hydrogenated amorphous silicon carbide (SiC:H) with 42% H (modelled as Si40C44H60), reaction Si-C + HF → Si-F + H-C of one molecule with one Si-C bond, lowest found in a search over such bonds | r²SCAN on r²SCAN+rVV10 geometries (remark: the same calculation in r2SCAN+rVV10 missed its lab check on reaction energies; the glass is a bond-switching model) | reaction energy (from the free gas and the empty glass, negative if favourable) -2.03 eV
dimerized Si(100)-(2×1), θ(H) = 1 ML, one H on every dimer atom, reaction Si-H* + Si(OEt)4 → Si-Si(OEt)3* + EtOH (ligand exchange on a hydrogen-ended surface), 1.18 nm² supercell | ωB97M-V//r²SCAN+rVV10 (remark: not checked against measurements) | adsorption energy before reaction (negative if bound) -0.69 eV | reaction energy (from the separated reactants to the separated products) 0.65 eV | reaction energy (from the separated reactants to the separated products, at the best site found) 0.58 eV | reaction energy (from the separated reactants to the adsorbed products, before desorption) 0.23 eV | desorption energy of the gaseous product 0.42 eV
amorphous In-Ga-Zn oxide (In:Ga:Zn = 1:4:1), O vacancy holding one H (charge -1; with two electrons trapped on metals) | r2SCAN (remark: not checked against measurements; a learned potential made the glass; without the cell's charged background, about 0.2 eV higher per unit of positive charge; with the core hole its sign may differ; some sites may ionize in a larger cell; some sites include a lasting rearrangement of the glass; most sites are probably less stable than at charge +1) | initial-state O 1s binding-energy shift (averaged over the O within 4 Å of the defect, relative to the same atoms without it, mean over 6 sites) -0.13 eV | initial-state O 1s binding-energy shift (averaged over the O within 4 Å of the defect, relative to the same atoms without it, lowest of 6 sites) -0.22 eV | initial-state O 1s binding-energy shift (averaged over the O within 4 Å of the defect, relative to the same atoms without it, highest of 6 sites) 0.04 eV
free pair of neutral bromine and tantalum atoms, screened-to-unscreened ratio of the internuclear potential, for the lowest state found | scalar-relativistic r²SCAN (remark: not checked against measurements; lacks spin-orbit coupling, which matters here) | screening function (1.1 Å apart) 0.00392 | screening function (1.2 Å apart) 0.00279 | screening function (1.3 Å apart) 0.00194 | screening function (1.4 Å apart) 0.00131 | screening function (1.5 Å apart) 0.000860 | screening function (1.6 Å apart) 0.000528
interstitial O2 molecule in amorphous In-Ga-Zn oxide (In:Ga:Zn = 10:1:1), at a site beside a void where it rests at charge 0 as a triplet O2 molecule, with O bonded to In at 2.61 Å, and O bonded to Zn at 2.40 Å | r2SCAN (remark: a learned potential made the glass; not checked against measurements, and a related check on crystals missed; one site in one model; in a larger cell the conduction band may take its electrons) | transition level below conduction band (0/-2) 0.27 eV | transition level below conduction band (-1/-2) 0.17 eV
reaction Ni(CH2CHCH2)(Cp)* → Ni(Cp)* + CH2CHCH2* on Al/Ni-terminated NiAl(110) | harmonic transition-state theory on r²SCAN+rVV10//rev-vdW-DF2 (remark: the same calculation in rev-vdW-DF2 missed its lab check on barriers; DFT didn't follow the whole path) | log10 of the forward rate constant in s⁻¹ (200 °C) 0.0 | log10 of the forward rate constant in s⁻¹ (300 °C) 2.1 | log10 of the forward rate constant in s⁻¹ (400 °C) 3.5 | log10 of the backward rate constant in s⁻¹ (300 °C, per site at unit coverages) -10.3 | log10 of the reaction probability per collision from the gas (300 °C) -9.1
interstitial Ru atom in amorphous hydrogenated silicon nitride, a-SiN:H, containing 20 at.% H, in charge state 0, mean value across supercells | HSE06 on r²SCAN geometries (remark: not checked against measurements; the glass is a bond-switching model; a lower path may be missing; an electronic state is unsure) | barrier to migrate 10 Å from its lowest site 3.12 eV
clean Ru(0001) surface, reaction [C5H6O2]H* + Ta(NMe2)5 → [C5H6O2]Ta(NMe2)4* + HNMe2 (Ta(NMe2)5 = pentakis(dimethylamido)tantalum) at a full inhibitor layer of acetylacetone (enol) (bound by Hacac → C5H7O2* + ½ H2; 2.5 per nm²), in-plane cell area 1.57 nm², pressure of the gas 10 Pa | transition-state theory on rev-vdW-DF2//r²SCAN+rVV10 (remark: not checked against measurements; with estimated vibrations) | Arrhenius activation energy of desorption of the gaseous product (250 °C) 0.64 eV | log10 of the rate constant of desorption of the gaseous product in s⁻¹ (250 °C) 11.0
D022-TiGa3 (I4/mmm) | PBEsol (remark: not checked against measurements) | squared Drude plasma energy (along a) 23.2 eV² | squared Drude plasma energy (along c) 18.7 eV²
bare C54-TiSi2(001), surface Ti atom (bonded to 7 Si, and to F of the adsorbate; 0.2 Å above the adsorbate-free surface's top heavy atom; one of 2 alike) beside reacted XeF2 (split into Xe (on Ti) and 2 × F (on Ti)), coverage 0.64 per nm² | PBEsol ΔSCF on r²SCAN+rVV10 geometries (remark: its lab check passed, but had no case like this; the thin slab distorts; the surface is metastable, as it has a lower form; its calibration, in a metal, may not carry over; other products may be lower) | core-level Ti 2p3/2 binding energy (from the Fermi level, calibrated to one measured line) 454.42 eV
amorphous In-Ga-Zn oxide (In:Ga:Zn = 3:1:2), In atom (with a share of the trapped electrons; neighbours O at 2.14, 2.18 and 2.28 Å; nearest metal Zn at 2.88 Å; 1.65 Å from the defect) at an O vacancy (charge 0; the missing O was bonded to 1 In and 3 Zn; nearest metals In at 1.7 Å, Zn at 2.0 Å, Zn at 2.3 Å, Zn at 2.5 Å and Zn at 3.4 Å) | r2SCAN (remark: not checked against measurements; a learned potential made the glass; it may ionize in a larger cell; with the core hole its sign may differ) | initial-state In 1s binding-energy shift (relative to its element's mean in the defect-free film) 0.35 eV | initial-state In 1s binding-energy shift (relative to the same atom without the defect) 0.35 eV
gaseous ZrHCl⁺, doublet, cation of: chlorohydridozirconium | ωB97X-D3(BJ) | Hirshfeld charge on the Zr atom 1.12 e | Hirshfeld charge on the H atom -0.11 e | Hirshfeld charge on the Cl atom -0.02 e | Hirshfeld spin population on the Zr atom 0.99 | Hirshfeld spin population on the H atom 0.00 | Hirshfeld spin population on the Cl atom 0.01
Pt (Fm-3m), freestanding 4.98 nm (111) film, 22-layer slab | RPBE on rescaled PBEsol geometries (remark: this method missed its lab check on elements' work functions) | work function 5.56 eV
a shorted capacitor of tetragonal (P4mm) PbTiO3 (001) between SrO-ended SrRuO3(001) electrodes, 17 cation planes thick, ending in TiO2, cubic perovskite SrRuO3 strained to fit the film, abrupt single-domain model, with Hf in place of all the outermost cations at its top interface | PBEsol on r²SCAN+rVV10 geometries (remark: not checked against measurements) | energy difference between the polarities (polarized up minus down) 0.38 J/m²
aqueous [WO2(C2H4O2)2(OH)2], distorted octahedral, singlet, ligand bound by 2 carboxyl O, protonated at carboxyl O ×2; ligand, in any protonation state: acetate | ωB97M-V/SMD//B3LYP-D4 with no outer waters | HOMO energy -10.886 eV | LUMO energy (may be a diffuse state) 0.583 eV | continuum solvation energy -98.5 kJ/mol | dipole moment 11.19 D
Sn-site Cd in free-standing 1T-SnS2 single layer | HSE06 (remark: one charge is never the lowest in HSE06 (negative U); such values missed their lab check) | transition level above valence band (0/-1) 1.84 eV | transition level below conduction band (0/-1) 0.68 eV | transition level relative to the vacuum level (0/-1) -5.60 eV | transition level above valence band (-1/-2) 1.81 eV | transition level below conduction band (-1/-2) 0.71 eV | transition level relative to the vacuum level (-1/-2) -5.63 eV